mBJ gives an O dopant on a F site (O_F) (site 1 of 3) in CaPdF5 (C2/c) (10% O doping) a net spin magnetisation per cell of 1 Bohr magnetons and a max. atomic spin moment ms of 0.733 Bohr magnetons.
PET-OMAD-S (machine-learned potential) gives a Li dopant on an Ag site (Li_Ag) (site 1 of 3) in Ba2Ag4Zn3Ga (C222) (1-in-12 replacement) (remark: doubtful) an energy of substitution of 0.10 eV.
DFT-LDA predicts that BaFe2Si2 (I4/mmm) has a calculated electronic band gap of 0.00 eV.
PET-OMat-S (machine-learned potential) gives ZnVO3(010) surface (Cmcm) (5.1 Å thick film) a surface energy of 0.70 J/m^2.